First-principles data

| crystal | symmetry | case | method | remark | surface energy [J/m2] |
|---|---|---|---|---|---|
| Co$_4$Al$_2$O$_9$ (01$\bar{1}$3) | P$\bar{3}$c1, #165 | no spin | r²SCAN | may be polar | 2.21 |
| TiMoC2 | C2/m | (101) surface | r²SCAN | - | 1.52 |